First-principles data

corundum-type Mg4Ta2O9 in No. 165, +1.2% (11-20) biaxial strain
functional: r²SCAN
elastic strain energy: 2.679 meV per atom
mean in-plane stress (negative in compression): 3.584 GPa

rutile hafnium oxide, +0.8% (001) biaxial strain
functional: PBEsol
lattice strain Δd/d_0 of the (001) planes: -0.499 %